DFT results

GeO2 (space group P4_2/mnm, tetragonal), shear displacement by [001] across the (010) plane, interplanar spacing 0.49 Å at the slip plane by HSE06 on r2SCAN geometries (remark: not checked against measurements; the crystal came apart on this path, so it's no barrier to slip) => unstable stacking fault energy (also relaxed sideways) 2062 mJ/m²
m-ZrO2(-111) surface hydroxylated with 4.5 bridge-bonded OH per nm², reaction O-H* + O-Zr(NMe2)3* → (O)2Zr(NMe2)2* + HNMe2 (later ligand exchange; following O-H* + Zr(NMe2)4 → O-Zr(NMe2)3* + HNMe2; the grafted Zr is bonded to two O of the surface), A = 1.33 nm² per surface cell by r2SCAN+rVV10 => zero-point correction to the activation barrier -0.13 eV
C interstitial near SiO2 on polar-face 4H-SiC, 0.7 Å into the 4H-SiC from interface 2, the C face, (000-1), of 4H-SiC against SiO2, bonded to 1 C + 3 Si at charge +2, bonded to 1 C + 1 H + 2 Si at charge -2 by HSE06 hybrid DFT (remark: one site in one model; this method missed its lab check) => transition level above valence band of 4H-SiC (+2/+1) 0.54 eV, transition level below conduction band of 4H-SiC (+2/+1) 2.60 eV, transition level above valence band of amorphous SiO2 (+2/+1) 2.89 eV, transition level below conduction band of amorphous SiO2 (+2/+1) 4.58 eV, transition level above valence band of 4H-SiC (+1/0) 1.18 eV, transition level below conduction band of 4H-SiC (+1/0) 1.95 eV
breaking of the silicon–oxygen bond of Si(OH)3-OSiH3, a cluster mimicking SiO2, by the F⁻ anion with the NH4⁺ cation in water, 3 extra explicit H2O, [preassociated etchant] = 1 M, associative mechanism by B3LYP-D4/C-PCM (remark: this method missed its lab check) => Gibbs energy rise at 25 °C (between the two points that set ωB97M-V's barrier) 71.4 kJ/mol
gaseous CBr3I, name: tribromoiodomethane by CCSD(T)//ωB97X-D3(BJ) (remark: not checked against measurements; the ion is at best metastable) => adiabatic ionization energy (the cation is rearranged) 9.54 eV
InCl3 adsorbed on the hydroxylated (0001) surface of wurtzite ZnO with 5.6 bridging OH per nm², molecular adsorbate, areal density 0.92 nm⁻² by r2SCAN+rVV10 (remark: the slab has an unscreened polarization field; a bond of the surface opens) => deformation energy of the surface 2.69 eV, deformation energy of the adsorbate 1.54 eV, interaction energy of the deformed adsorbate and surface -7.89 eV, nonlocal dispersion term of the adsorption energy -0.41 eV, zero-point energy change on adsorption 0.03 eV, highest harmonic wavenumber of the adsorbate 371 cm-1
FeSi-type RuSi, Na interstitial defect by r2SCAN meta-GGA (remark: the guest may have taken a host atom's site; this charge state isn't settled) => Bader charge of the Na atom (defect charge -1) 0.72 e
reduced-density amorphous InGaZnO4 (ρ = 4.75 g cm⁻³), O atom (bonded to 1 In and 2 Ga at 1.82 to 2.10 Å) (the higher in coupling of 2 such), quenched sample no. 4, free of defects by HSE06 on r2SCAN geometries (remark: such values missed their lab check; a learned potential made the glass) => quadrupole coupling C_Q of ¹⁷O 5.63 MHz